- zinc-blende GaAs (F-43m), (Zn_Ga + Si_As) complex, charge -1, spin 1/2, about C3v symmetry, nucleus: As with 1 Zn at 2.43 Å and 3 Ga at 2.43 to 2.44 Å, 4.02 Å from the atom with the most spin, mean of 3 alike: DD-PBE0 on HSE06 geometries (remark: the isotropic part lacks core polarization) ⁷⁵As isotropic hyperfine coupling constant a_iso 19.1 MHz, ⁷⁵As dipolar hyperfine coupling A_dip (A∥ = A_iso + 2A_dip) 13.2 MHz
- amorphous indium-zinc oxide (1:3 In:Zn), O atom (bonded to 1 In and 3 Zn; 3.14 Å from the defect) at interstitial H (charge -1; as a hydroxyl; nearest metals Zn at 2.5 Å, Zn at 2.6 Å, Zn at 2.7 Å, Zn at 2.7 Å and Zn at 2.8 Å): LAK on r2SCAN geometries (remark: such values missed their lab check; a learned potential made the glass; it may ionize in a larger cell; metals trap two of the electrons, and in HSE06 such forms are almost never as stable as charge +1; includes a lasting rearrangement of the glass) ¹⁷O NMR quadrupolar coupling parameter C_Q 2.07 MHz
- 2H-WSe2 (P6_3/mmc), (P_Se + Mo_W) complex, 2H polytype, at the measured lattice, charge -1: DFT (r2SCAN) W Bader charge averaged over 2 atoms located 2.6 Å from the center of the defect 1.04 e, Se Bader charge averaged over 2 atoms located 2.6 Å from the center of the defect -0.54 e, Bader charge of one Se atom 2.7 Å from the defect center -0.54 e, Se Bader charge averaged over 4 atoms located 3.5 Å from the center of the defect -0.55 e, W Bader charge averaged over 2 atoms located 3.5 Å from the center of the defect 1.08 e, Se Bader charge averaged over 3 atoms located 4.2 Å from the center of the defect -0.55 e
- TiI4 adsorbed on H-terminated Si(111), with one H on each top Si atom, coverage 0.87 per nm², intact: r2SCAN+rVV10 net QTAIM charge of the adsorbate 0.02 e, ΔE_vac on adsorption -0.03 eV
- wurtzite GaN (P6_3mc), (Zn_Ga + Al_Ga) complex, net spin 1 μB at charge 0 and 0 μB at charge -1: HISS (remark: such values missed their lab check) ħΩ (charge 0, 0/-1 configuration coordinate) 26 meV, energy released on relaxing charge state -1 from the equilibrium geometry of charge state 0 to its own 0.99 eV, Huang–Rhys factor S for relaxation in charge state -1 from the geometry of charge state 0 24, ħΩ (charge -1, 0/-1 configuration coordinate) 37 meV, emission bandwidth at 0 K for electron capture by a center of charge 0 0.47 eV
- glassy GeSe, reaction Ge-Se + H2 → Ge-H + H-Se of one molecule with one Ge-Se bond, at one 2.53 Å bond picked for a low transition state, with the attacked Ge bonded to 2 Se and 1 Ge, and the leaving Se to 2 Ge at an angle of 99° to the bond, at the transition state: r2SCAN+rVV10 (remark: a learned potential made the glass; the highest of 2 saddles; a higher saddle may lie on the way) ν_imag (rest of the glass frozen) 39 cm⁻¹, d(Ge–Se) between the attacked and leaving atoms 3.96 Å, separation between the Ge under attack and the incoming molecule's attacking H 1.77 Å, attacking hydrogen–transferred hydrogen separation 0.95 Å, distance between the leaving Se and the transferred H 1.78 Å
- gaseous RuH(PF3)2, name: hydridobis(trifluorophosphine)ruthenium: G0W0@ωB97X-D3(BJ)//ωB97X-D3(BJ) (remark: not checked against measurements) vertical ionization energy from occupied level 13 (counted from the HOMO, degenerate levels as one) 17.1 eV, vertical ionization energy from occupied level 14 (counted from the HOMO, degenerate levels as one) 18.3 eV, vertical ionization energy from occupied level 15 (counted from the HOMO, degenerate levels as one) 18.6 eV, vertical ionization energy from occupied level 16 (counted from the HOMO, degenerate levels as one) 19.1 eV, vertical ionization energy from occupied level 17 (counted from the HOMO, degenerate levels as one) 22.3 eV, vertical ionization energy from occupied level 18 (counted from the HOMO, degenerate levels as one) 37.9 eV
- non-crystalline Ga2O3, O atom (of a hydroxyl; neighbours Ga at 1.87 Å (which has 4 O), Ga at 1.98 Å (5 O); H at 0.967 Å; 0.97 Å from the defect) at interstitial H (charge +1; as a hydroxyl; nearest metals Ga at 2.4 Å, Ga at 2.4 Å, Ga at 2.8 Å, Ga at 3.0 Å and Ga at 3.3 Å): LAK with a full core hole on r2SCAN geometries (remark: such values missed their lab check; a learned potential made the glass) shift in the O K-edge absorption threshold with respect to the same atom without the defect 2.32 eV, defect-induced shift of the same atom's O K-edge absorption centroid 0.89 eV
- tetragonal ordered Mg0.5Zn0.5Se (P-4m2), point defect Bi_Se, an ordered alloy: r2SCAN+rVV10 with HSE06 band edges (remark: a further charge may be stable; this method missed its lab check) most positive stable charge state 3 e, lower end of the stable charge-state range -1 e
- InGaAs2, recoiling Ga atom, CuAu-ordered zinc blende structure, bonded to 4 As, 144-atom cell at 0 K, kicked about 3° off [111], 5° from pointing at a bonded neighbour, on a line that passes 0.2 Å from the As atom 2.5 Å ahead, one trajectory after a recoil of 13.1 eV: RPBE on r2SCAN geometries (remark: not checked against measurements) trajectory maximum of E_pot − E_pot(perfect crystal) 9.55 eV
- glassy TeO2, reaction Te-O + HF → Te-F + H-O of one molecule with one Te-O bond, lowest found in a search over such bonds: rev-vdW-DF2 on r2SCAN+rVV10 geometries (remark: the same calculation in r2SCAN+rVV10 missed its lab check on reaction energies; a learned potential made the glass; the attacked bond doesn't fully break) energy change on reaction, starting from the free gas and the gas-free glass (negative when favoured) -0.95 eV
- gaseous W(OH)4Cl: ωB97M-V//ωB97X-D3(BJ) 2S + 1 of the lowest-energy spin state 2
- substitutional carbon (C_O) near the interface in an amorphous HfO2-on-In3GaZn2O8 stack, both layers amorphous, 6.4 Å into the amorphous In3GaZn2O8 from interface 2: TASK (remark: one site in one model; shallow levels aren't counted; includes a wider rearrangement of the stack) stable charge state at the a-In3GaZn2O8 VBM 6 e, defect charge state with the Fermi level at the conduction band edge of amorphous In3GaZn2O8 4 e
- silanol-terminated SiO2 (α-cristobalite, (101) face) with 4.9 single ≡Si–OH sites per nm², surface O atom (bonded to H and Si, and to In of the adsorbate; level with the adsorbate-free surface's top heavy atom) beside the adsorbed product of the step O-InEt2* + O3 → O-InEt(OOOEt)* (earlier: InEt3 binds at O-H and loses Et as C2H6), coverage 0.61 per nm²: HSE06 ΔSCF on r2SCAN+rVV10 geometries (remark: its lab check passed, but had no case like this; the product may have lower forms) O 1s BE (vs. E_vac of the adsorbate-free surface, one-point calibration to experiment) 539.29 eV, ΔEB(O 1s) relative to the substrate line 1.34 eV
- amorphous indium-gallium oxide (1:2 In:Ga), Ga atom (bonded to 4 O; 2.68 Å from the defect) at an O vacancy holding one H (charge -1; as H on metal; the missing O was bonded to 2 In and 1 Ga; nearest metals In at 1.6 Å, Ga at 1.8 Å, In at 2.5 Å, Ga at 3.1 Å and Ga at 3.3 Å): DFT (r2SCAN) (remark: not checked against measurements; a learned potential made the glass; metals trap two of the electrons, and in HSE06 such forms are almost never as stable as charge +1; without the cell's charged background, about 0.2 eV higher per unit of positive charge; with the core hole its sign may differ) initial-state chemical shift of the Ga 1s binding energy from its mean in the defect-free film 0.17 eV, Ga 1s binding energy shift in the initial-state approximation, relative to the same atom without the defect -0.18 eV
- the gas-phase protolysis Ru(MeCp)2 + CH3OH → Ru(CH3O)(MeCp) + MeCpH, MeCpH: 1-methylcyclopentadiene: ωB97X-D3(BJ) length of the reacting Ru–C bond in the first reactant 2.16 Å, Ru–C Mayer bond order in the first reactant (reacting bond) 2.42, Hirshfeld partial charge on the Ru atom of the first reactant 0.30 e, H–O interatomic distance for the bond undergoing reaction in the second reactant 0.96 Å, Mayer bond order of the second reactant's reacting hydrogen–oxygen bond 0.98
- amorphous In-Ga-Zn oxide (In:Ga:Zn = 3:2:1), O atom (of a hydroxyl; neighbours Zn at 1.93 Å (which has 4 O), Zn at 1.94 Å (4 O); H at 0.983 Å; 0.98 Å from the defect) at interstitial H (charge +1; as a hydroxyl; nearest metals Zn at 2.4 Å, Ga at 2.5 Å, Zn at 2.5 Å, In at 2.9 Å and In at 3.1 Å), 1 eV broadening, energy scale calibrated to ZnO's measured peak: LAK with a full core hole on r2SCAN geometries (remark: such values missed their lab check; a learned potential made the glass) oxygen K-edge photoabsorption onset (defined by σ reaching 0.25 Mb) 533.42 eV, O K-edge XAS centroid (528–548 eV) 539.48 eV, position of the 1st of 3 absorption peaks at the O K edge 538.1 eV, O K-edge NEXAFS peak energy (2nd peak out of 3) 540.6 eV, position of the 3rd of 3 oxygen K-edge X-ray absorption peaks 543.6 eV
- amorphous In-Ga-Zn oxide (In:Ga:Zn = 1:4:1), In atom (bonded to 5 O; 3.87 Å from the defect) at an O vacancy (charge 0; the missing O was bonded to 3 Ga; nearest metals Ga at 1.4 Å, Ga at 1.7 Å, Ga at 2.4 Å, Ga at 3.5 Å and In at 3.6 Å): HSE06 on r2SCAN geometries (remark: such values missed their lab check, which had only other elements; a learned potential made the glass) ¹¹⁵In NMR quadrupolar coupling parameter C_Q 128 MHz
- aqueous [VF5(H2O)]⁻, octahedral, doublet: B3LYP-D4/C-PCM with no outer waters bond length r(O-H) at the H bearing the most positive charge 0.972 Å, ZPE correction 92.2 kJ/mol, vanadium coordination number (CN) 6
- O-capped TiN(111), 1 ML O at next-layer N sites, H on one O in three, band of the symmetric Ti-O stretch of OH bonded to three Ti (mixed with the symmetric Ti-O stretch of O bonded to three Ti; the lower in wavenumber of 2 such; one mode per cell), 0.9 nm² cell: rev-vdW-DF2 (remark: such values missed their lab check in r2SCAN+rVV10; an idealized termination) wave number (harmonic) 447 cm⁻¹
- amine-functionalized monoclinic HfO2(001) bearing 3.8 bridging NH2 and 3.8 bridging OH groups per square nanometer, C atom (in CO2; bonded to 2 O, and to N of the surface) of reacted CO2 (turned into CH2NO2 (with NH2 from the slab, on Hf)), coverage 0.95 per nm²: r2SCAN on r2SCAN+rVV10 geometries (remark: the surface is metastable, as it has a lower form; other products may be lower) initial-state Bader charge of C (no core hole) 2.17 e
- gas-phase ligand exchange TiH(CH3)Cp2 + SiH4 → TiH2Cp2 + SiH3CH3: ωB97M-V//ωB97X-D3(BJ) quantum tunnelling correction factor at 100 °C from the Eckart model for the highest transition state 1, quantum tunnelling correction factor at 200 °C from the Eckart model for the highest transition state 1, quantum tunnelling correction factor at 300 °C from the Eckart model for the highest transition state 1, quantum tunnelling correction factor at 400 °C from the Eckart model for the highest transition state 1
- hydroxylated (0001) slab of hexagonal La2O3 (OH coverage: 10.0 nm⁻²), Si atom (in Cl3Si; bonded to 3 Cl, and to O of the surface) of reacted SiCl4 (split into Cl3Si (on O) and Cl (on La)), coverage 0.83 per nm²: r2SCAN on r2SCAN+rVV10 geometries (remark: one of several forms of this termination; the surface is metastable, as it has a lower form; other products may be lower) initial-state Bader charge of Si (no core hole) 2.98 e
- H-terminated Ge(110) (one H per surface Ge atom), etch step (*Ge)(*GeH)GeBr2 + HBr(g) → (*Ge)GeBr3 + *GeH2 (HBr breaking the Ge-Ge chain bond; once the site has reacted with 1 HBr), 1.36 nm² cell: HSE06-D3(BJ)//r2SCAN+rVV10 with a ωB97M-V cluster correction (remark: not checked against measurements) adsorption energy of the pre-reaction complex (negative if exothermic) -0.25 eV